Simulation summary

DFT-r2SCAN gives a Ga atom (bonded to 5 O; to 4 O without the defect; 2.59 Å from the defect) at an O vacancy holding one H (charge -1; as H on metal; the missing O was bonded to 1 In, 1 Ga and 1 Zn; nearest metals In at 1.5 Å, Ga at 1.6 Å, Ga at 2.6 Å, Ga at 3.5 Å and Ga at 3.6 Å) in amorphous InGaZnO4 (remark: not checked against measurements; a learned potential made the glass; the structure isn't a minimum in HSE06; metals trap two of the electrons, and in HSE06 such forms are almost never as stable as charge +1; without the cell's charged background, about 0.2 eV higher per unit of positive charge; with the core hole its sign may differ) a Ga 1s binding energy shift in the initial-state approximation, relative to the Ga mean in the pristine film of -0.09 eV and a Ga 1s BE shift (initial state only, same atom, defective minus pristine) of -0.17 eV.